Task: estimate the DFT (PBEsol) result for the (101) face of CuO (P4_2/mmc, no. 131) (film thickness 10.1 Å).
Answer: electron work function 5.5 eV
As measured, CuO (C2/c) has a work function of 5.34 eV (photoemission).

Task: estimate the DFT (PBE) result for the (100) surface of NaBiS2 (Fdd2) (10.2 Å film).
Answer: surface formation energy 0.5 J/m2

Task: estimate the vdW-DF-cx result for MoReS2Se2 (Cm).
Answer: near-Fermi-level density of states (DOS, window half-width ≈ 0.2 eV) 0.426 states/eV per atom

Task: estimate the MACE-MPA-0+D3(BJ) (machine-learned potential) result for a substitutional Cd impurity at the In site (Cd(In)) in zincblende InSb (1-in-16 replacement).
Answer: substitutional energy 0.2 eV

Task: estimate the optB88-vdW result for the (100) surface of Ir2B3 (C2/m) (10.5 Å film).
Answer: near-Fermi-level density of states (DOS, window half-width ≈ 0.2 eV) 0.266 states/eV per atom

Q: What does HSE06 hybrid DFT give for a neutral vacancy on the Ge sublattice (V(Ge)) in ordered Sn0.5Ge0.5O2 (Cmmm, no. 65) (24-atom supercell) (remark: doubtful)?
A: The calculated largest Eg near the Fermi energy is 1.165 eV and the net spin magnetisation per cell is 4 μ_B.

Task: estimate the HSE06@PBE result for a sheet of Hf2Zr2P4ICl3 (remark: doubtful: the step to a band edge, which was taken from another method's bands, may not hold here).
Answer: electron affinity χ 4.0 eV

Task: estimate the DFT (PBEsol) result for the (001) face of lautite (CuAsS) (film thickness 5.5 Å).
Answer: electron work function 4.7 eV